First-principles data

trigonal IrGaCaO6 (space group P-31c, trigonal), 600 K | r2SCAN | median mean free path of heat carriers 11 nm | median phonon group velocity (heat-carrying modes) 2.6 km/s | median relaxation time τ of the heat carriers 4.0 ps
monoclinic HgCu2SiTe2S2 (space group C2, monoclinic) | r2SCAN | centre of the most intense infrared absorption band 409 cm⁻¹ | infrared intensity I_IR of the strongest IR-active phonon 617 km/mol | total infrared intensity 2209 km/mol | maximum polar LO phonon wavenumber 483 cm⁻¹